Crystal  Space group  Case  Method  Result  measured
Pd₆GeSi₂  P6̄2m  -  GGA-PBEsol  electronic density of states near the Fermi level (within about 0.2 eV) 0.197 states/eV per atom  -
nickel  -  -  DFT-LDA  electronic density of states near the Fermi level (within about 0.2 eV) 1.604 states/eV per atom; ⟨vF⟩ 2.969 10⁵ m/s; spin polarization near the Fermi level -79.61 %; arithmetic mean of the Voigt and Reuss shear moduli 112.9 GPa; E_Hill 295.7 GPa; elastic constant C11 353.1 GPa  shear modulus = 78.5 GPa (293 K), Young's modulus = 214 GPa (293 K), C11 = 245 GPa (fcc)
L12 VRh₃  -  +0.8% [001] uniaxial strain  LAK  electronic density of states near the Fermi level (within about 0.2 eV) 0.533 states/eV per atom; ⟨vF⟩ 5.213 10⁵ m/s  -
barium ferroniobate  P4/mmm  biaxially strained by +1.5% in the (001) plane  GGA-PBEsol  electronic density of states near the Fermi level (within about 0.2 eV) 0.266 states/eV per atom; spin polarization near the Fermi level -38.73 %; maximum spin magnetic moment on a single atom 3.438 Bohr magnetons; ΔE vs. the undeformed cell 4.623 meV atom⁻¹; mean in-plane stress (negative in compression) 4.002 GPa  -
NiAs-type palladium monotelluride  -  -  GGA-PBE  electronic density of states near the Fermi level (within about 0.2 eV) 0.488 states/eV per atom; ⟨vF⟩ 6.020 10⁵ m/s  -
Ag-In-Bi compound Ag₂In₂Bi  P3m1  -  GGA-PBE  electronic density of states near the Fermi level (within about 0.2 eV) 0.405 states/eV per atom  -
NbTa₂O₆ (niobium tantalum oxide)  P3̄m1  biaxially strained by -2.4% in the (0001) plane  revPBE  electronic density of states near the Fermi level (within about 0.2 eV) 1.011 states/eV per atom  -
TiNb  R-3m  at 2.5 GPa  GGA-PBE  electronic density of states near the Fermi level (within about 0.2 eV) 1.606 states/eV per atom; ⟨vF⟩ 3.987 10⁵ m/s  -